At the r²SCAN+rVV10 level, Mo_5 cluster on the clean NiAl(110) surface (unreacted adsorbed state) (remark: this method missed its lab check) shows an energy of the heaped or upright form less the flat-lying form of 0.05 eV. According to rev-vdW-DF2, SiClN(C(CH3)(NCH3))(CH3) adsorbed on Sc/Si-terminated ScSi(010) (axes c < a < b) (remark: the program warned about an electronic state; some starts fell apart, so it may be short-lived) has a net QTAIM charge on the adsorbate of -1.75 e, a work function change upon adsorption at one adsorbate per 1.16 nm² of 0.49 eV and an upper end of the adsorbate's harmonic vibrational spectrum of 3000 1/cm. According to CCSD(T)//ωB97X-D3(BJ), the BrF2 + F channel of gas-phase BrF3 dissociation (remark: not checked against measurements) has a BDE(0 K) of 2.39 eV. According to RPBE on rescaled rev-vdW-DF2 geometries, S in place of one Mo atom 0.7 Å below the stepped Mo(321) surface (remark: the same calculation in rev-vdW-DF2 missed its lab check on pure metals) has a substitution energy ΔE_sub (S reservoir: H2S gas minus H2, Mo reservoir: solid Mo) of -0.94 eV and an E_segr from a like site at 4.0 Å depth to this site (negative if exothermic) of -2.78 eV. At the DD-PBE0 on HSE06 geometries level, a N interstitial (N_i) in zinc-blende GaAs (spin-1/2 center with charge 0 and roughly C_2v symmetry) shows a sum of As atomic spin populations of 0.82 electrons, a sum of Ga atomic spin populations of 0.11 electrons and a sum of N atomic spin populations of 0.07 electrons. At the harmonic transition-state theory on r²SCAN+rVV10//rev-vdW-DF2 level, the reaction H2* → 2 H* on Ru(0001) precovered with 1.3 PhEt per nm² (1.59 nm² cell, PhEt: ethylbenzene) (remark: the same calculation in rev-vdW-DF2 missed its lab check on clean surfaces' barriers) shows a lg(k_fwd/s⁻¹) at 200 °C of 13.0, a lg(k_fwd/s⁻¹) at 300 °C of 13.1, a lg(k_fwd/s⁻¹) at 400 °C of 13.1, a log10 of the reverse rate constant in s⁻¹ at 300 °C, per site at unit coverages of 7.6 and a base-10 logarithm of the reaction probability per incident gas molecule at 300 °C, if not blocked by the layer of 0.0. According to HSE06-D3(BJ)//r²SCAN+rVV10, the reaction [C6H4N3]* + Ru(EtCp)2 → EtCp* + [C6H4N3]Ru(EtCp) (Ru(EtCp)2 = bis(ethylcyclopentadienyl)ruthenium) at a full inhibitor layer of benzotriazole (bound by benzotriazole + NH2* → C6H4N3* + NH3; 3.4 per nm²) on NH2/NH-terminated amorphous Si3N4 (4.3 NH2/nm², 4.3 NH/nm²) (1.16 nm² supercell) (remark: not checked against measurements; from a constrained structure, not a true saddle; its edge-sharing tetrahedra may be unusually reactive; one patch of a glass that a learned potential made; the slab has a lower form) has a saddle-point energy relative to the isolated reactants of 8.60 eV and an activation energy from the adsorbed state of 9.34 eV. According to scalar-relativistic r²SCAN, an isolated pair of neutral Ca and Kr atoms (lowest electronic state found, relative to the separate atoms) (remark: not checked against measurements) has a pair potential V(r) at r = 3.25 Å of 0.188 eV, a pair potential V(r) at r = 3.5 Å of 0.122 eV, a pair potential V(r) at r = 3.75 Å of 0.075 eV and a pair potential V(r) at r = 4 Å of 0.043 eV. At the r2SCAN level, Ti on Al's site in Al2Ti (Cmmm) (the 2b Al site, with the a axis shorter than b) (remark: it's magnetic in only some functionals) shows a relaxation volume in a 216-site supercell of 3.6 Å3, a shortest defect–Al distance of 2.78 Å, a Bader net charge of the titanium atom forming the defect of 0.77 e and a local magnetic moment of the Ti defect atom, positive when parallel to the cell's total moment of 0.81 μ_B. According to PBEsol, F at the Σ5 (001) twist grain boundary in fcc Ir (one solute atom per 0.74 nm²) (remark: only its sign in r2SCAN was checked against measurements) has a free-surface minus interface segregation energy per solute atom (Rice-Wang, negative = embrittling), with the solute at its as-cleaved surface site of -2.57 eV. At the r²SCAN+rVV10 level, AlHMe2 adsorbed on α-cristobalite SiO2(101) with 4.9 single silanols per nm² (adsorbed as the whole molecule, 0.61 per square nanometre) (remark: this method missed its lab check; counts from the monomer, though the vapour can be largely dimers) shows an Ead (negative values indicate attraction to the surface) of -1.34 eV. At the ωB97X-D3(BJ) level, the transition state of the gas-phase addition RuO4 + SiH2Cl2 → RuO3(SiH2ClO)Cl (singlet path) shows a breaking Si–Cl bond length of 2.27 Å, a Mayer bond order (MBO) of the Si–Cl bond being broken of 0.74, a Ru-Cl distance (forming bond) of 2.78 Å, a Mayer bond order between the bond-forming Ru and Cl atoms of 0.42, a Si-O distance (forming bond) of 1.89 Å and a Mayer bond order between the bond-forming Si and O atoms of 0.57.